Task: estimate the r²SCAN-D4/SMD//B3LYP-D4 result for the aqueous oxidation of the Si-H bond of Si(OSiH3)2(SiH3)-H (a cluster model of silicon's native oxide) by peracetic acid (microsolvated by 3 additional H2O, c(etchant) = 1 mol/L, oxidation in multiple steps) (remark: this method missed its lab check).
Answer: Gibbs free energy barrier at 25 °C (largest rise from the reactants or any preceding minimum) 56.0 kJ mol⁻¹ and per-bond log10 TST rate (rate in s⁻¹) for 1 M etchant at T = 25 °C 3.0

Task: estimate the LC-ωPBE-D3(BJ)/SMD//B3LYP-D4 result for the aqueous cleavage of the Si-O bond of Si(OH)3-OSiH3 (a cluster model of SiO2) by water (1 further explicit water, in pure water, associative path) (remark: this method missed its lab check).
Answer: Gibbs free energy barrier at 25 °C (largest rise from the reactants or any preceding minimum) 112.3 kJ mol⁻¹ and log₁₀(k_TST/s⁻¹) per bond (pure H₂O, 25 °C) -6.9

Q: What does LC-ωPBE-D3(BJ)/SMD//B3LYP-D4 give for the aqueous cleavage of the Si-O bond of Si(OH)2-O in the ring Si(OH)2O(Si(OH)2O)3 (a cluster model of SiO2) by HF (microsolvated by 3 extra waters, 1 mol/L etchant, associative route) (remark: this method missed its lab check)?
A: The Gibbs free energy barrier at 25 °C (largest rise from the reactants or any preceding minimum) is 55.5 kJ mol⁻¹ and the per-bond log10 TST rate (rate in s⁻¹) for 1 M etchant at T = 25 °C is 3.1.

Q: What does r²SCAN-D4/SMD//B3LYP-D4 give for the aqueous cleavage of the Si-N bond of Si(NH2)2F-NHSiH3 (a cluster model of silicon nitride) by HF2⁻ (3 further explicit waters, etchant at 1 mol/L, an alternative to the lowest path found, associative path) (remark: this method missed its lab check; ωB97M-V's Si-N barriers are far below those from measured etch rates)?
A: The Gibbs free energy barrier at 25 °C (largest rise from the reactants or any preceding minimum) is 57.4 kJ mol⁻¹.

Q: What does r²SCAN-D4/SMD//B3LYP-D4 give for the aqueous cleavage of the Si-Si bond of SiF-Si across the dimer of a nine-atom cage cut from Si(100) and capped with H (a cluster model of silicon) by OH⁻ (3 further explicit waters, etchant at 1 mol/L, associative path) (remark: this method missed its lab check)?
A: The Gibbs free energy barrier at 25 °C (largest rise from the reactants or any preceding minimum) is 32.8 kJ mol⁻¹ and the per-bond log10 TST rate (rate in s⁻¹) for 1 M etchant at T = 25 °C is 7.0.

Task: estimate the LC-ωPBE-D3(BJ)/SMD//B3LYP-D4 result for the aqueous cleavage of the Si-F bond of Si(SiH3)3-F (a cluster model of silicon after a halogen's etch) by NH3 (3 further explicit waters, etchant at 1 mol/L, associative path) (remark: this method missed its lab check).
Answer: Gibbs free energy barrier at 25 °C (largest rise from the reactants or any preceding minimum) 73.2 kJ mol⁻¹ and per-bond log10 TST rate (rate in s⁻¹) for 1 M etchant at T = 25 °C 0.0

Q: What does LC-ωPBE-D3(BJ)/SMD//B3LYP-D4 give for Si–N bond cleavage by H2O, aided by H2PO4⁻(aq), in the Si(OH)3-N(SiH3)2 cluster model of silicon nitride (microsolvated by 3 extra waters, 1 mol/L etchant, associative route) (remark: this method missed its lab check; ωB97M-V's Si-N barriers are far below those from measured etch rates)?
A: The Gibbs free energy barrier at 25 °C (largest rise from the reactants or any preceding minimum) is 81.2 kJ mol⁻¹ and the per-bond log10 TST rate (rate in s⁻¹) for 1 M etchant at T = 25 °C is -1.4.

Task: estimate the ωB97M-V/SMD//B3LYP-D4 result for the aqueous Si(OH)F2-H + OH⁻ reaction (Si-H bond broken) (microsolvated by 3 extra waters, 1 mol/L etchant, associative route) (remark: this method missed its lab check).
Answer: Gibbs free energy barrier at 25 °C (largest rise from the reactants or any preceding minimum) 74.1 kJ mol⁻¹, per-bond log10 TST rate (rate in s⁻¹) for 1 M etchant at T = 25 °C -0.2 and log10 k_Eyring (second order, per bond, k in L mol⁻¹ s⁻¹, dilute limit, 25 °C) 9.5

Task: estimate the ωB97M-V/C-PCM//B3LYP-D4 result for SiO2 etching by aqueous HF2⁻ plus NH4⁺ (cluster Si(OSiH3)2(OH)-OSiH3, Si-O bond broken) (associative mechanism, 3 additional explicit waters, preformed etchant complex at 1 mol/L) (remark: this method missed its lab check).
Answer: Gibbs free energy barrier at 25 °C (largest rise from the reactants or any preceding minimum) 59.6 kJ mol⁻¹ and common logarithm of the transition-state theory (TST) rate per bond per second with 1 molar pre-associated etchant at 25 °C 2.4

Q: What does ωB97M-V/SMD//B3LYP-D4 give for the aqueous reaction of water with the SiGe model cluster Si(GeH3)2(OH)-GeH3 that breaks the Si–Ge bond (associative reaction in pure water with 3 more waters included explicitly) (remark: this method missed its lab check; a lower path may exist; ωB97M-V's barriers for Ge and SiGe are far above those from measured etch rates)?
A: The Gibbs free energy barrier at 25 °C (largest rise from the reactants or any preceding minimum) is 94.1 kJ mol⁻¹ and the log₁₀(k_TST/s⁻¹) per bond (pure H₂O, 25 °C) is -3.7.

Task: estimate the LC-ωPBE-D3(BJ)/SMD//B3LYP-D4 result for the aqueous cleavage of the Zn-O bond of Zn(OH)(H2O)2-OZn(OH)(H2O)2 (a cluster model of an oxide of In, Ga, Zn or Sn, such as IGZO or ITO) by acetic acid (pathway with the entering group first bound to the metal, at 1 M etchant with 3 more explicit waters) (remark: this method missed its lab check; the metal has fewer neighbors than in many solids, so may react far more easily than its film; the metal may hold too few waters; ωB97M-V's barriers on metals are below measured ones; forms with a further bridge, which can be much lower, were left out).
Answer: Gibbs free energy barrier at 25 °C (largest rise from the reactants or any preceding minimum) 26.6 kJ mol⁻¹ and per-bond log10 TST rate (rate in s⁻¹) for 1 M etchant at T = 25 °C 8.1

Task: estimate the LC-ωPBE-D3(BJ)/SMD//B3LYP-D4 result for the aqueous cleavage of the Si-O bond of Si(CH3)3-OSi(CH3)3 by acid hydrolysis with H3O⁺ (3 further explicit waters, etchant at 1 mol/L, direct path with no adduct) (remark: this method missed its lab check; a structure keeps a stray imaginary mode; probably too high, as the hydronium must stay beside the bond).
Answer: Gibbs free energy barrier at 25 °C (largest rise from the reactants or any preceding minimum) 88.4 kJ mol⁻¹ and per-bond log10 TST rate (rate in s⁻¹) for 1 M etchant at T = 25 °C -2.7